{"compound": "extra H₂O molecule, whole or dissociated into two OH groups, in amorphous Ga-Zn oxide (Ga:Zn = 1:2)", "system": "Fermi level at the conduction band minimum, against water vapour", "method": "HSE06", "remark": "a learned potential made the glass; not checked against measurements, and a related check on crystals missed; without dispersion", "standard deviation over sites beside voids of the formation energy (charge 0, as two hydroxyls) [eV]": 0.36, "standard deviation over sites beside voids of the formation energy (charge 0, as a whole molecule) [eV]": 0.27}
{"compound": "one added water molecule (whole or as two hydroxyls) in amorphous In-Ga oxide (In:Ga = 1:5)", "system": "Fermi level at the conduction band minimum, against water vapour", "method": "HSE06", "remark": "a learned potential made the glass; not checked against measurements, and a related check on crystals missed; without dispersion", "standard deviation over sites beside voids of the formation energy (charge 0, as two hydroxyls) [eV]": 0.29, "standard deviation over sites beside voids of the formation energy (charge 0, as a whole molecule) [eV]": 0.22}